Y3Zn2Al7 (C2/m), Zr_Y (16-fold site), on 1 of 9 sublattice sites by r²SCAN → mean density of states in a window of roughly ±0.4 eV centred on E_F 0.358 states/eV per atom
Sr2Zn3Ga4Ge (P-4m2), neutral Sr_Zn (4-fold site), periodic cell with 30 atoms by HSE → mean density of states in a window of roughly ±0.4 eV centred on E_F 0.252 states/eV per atom
Mg3Y3Pt2Cu (P31m), neutral Vac_Pt, periodic cell with 27 atoms by GGA-PBEsol → mean density of states in a window of roughly ±0.4 eV centred on E_F 0.728 states/eV per atom
TaNiSi (Pnma) by GGA-PBEsol → mean density of states in a window of roughly ±0.4 eV centred on E_F 0.560 states/eV per atom, modulus of rigidity (Hill average) 105.2 GPa, Hill-averaged Young's modulus 275.0 GPa, Poisson's ratio (Hill) 0.307, longitudinal acoustic velocity (polycrystalline average) 5.785 km/s, aggregate shear-wave velocity V_S 3.054 km/s
LaScCu4 (P6/mmm), neutral H_i, periodic cell with 24 atoms by r2SCAN+SOC → mean density of states in a window of roughly ±0.4 eV centred on E_F 0.652 states/eV per atom
Mg4La2PtCu (Amm2), Zn substituting for Cu, 1 in 4 by optB88-vdW → mean density of states in a window of roughly ±0.4 eV centred on E_F 0.625 states/eV per atom
FeRuCoNi (Fmmm) by BEEF-vdW → mean density of states in a window of roughly ±0.4 eV centred on E_F 1.247 states/eV per atom, spin polarization around the Fermi energy 1.21 %, largest single-site spin moment (m_max) 2.454 Bohr magnetons
Au3In3BiSb2 (P3m1), Ga_Au (next to 4 In and 4 Sb), on 1 of 12 sublattice sites by HSE (remark: doubtful) → mean density of states in a window of roughly ±0.4 eV centred on E_F 0.364 states/eV per atom
La2Ni3IrSn4 (C222), Pb substituting for Sn (site 2 of 3), 1 in 12 by r²SCAN → mean density of states in a window of roughly ±0.4 eV centred on E_F 0.630 states/eV per atom
Pd2SnTe3Se3 (Cm) by HISS → mean density of states in a window of roughly ±0.4 eV centred on E_F 0.347 states/eV per atom
Sr2PtPd3Ga4 (P-4m2), neutral Vac_Pd (4-fold site), periodic cell with 30 atoms by OFR2 → mean density of states in a window of roughly ±0.4 eV centred on E_F 0.485 states/eV per atom
HfTaVC2 (R3m) by r²SCAN → mean density of states in a window of roughly ±0.4 eV centred on E_F 0.437 states/eV per atom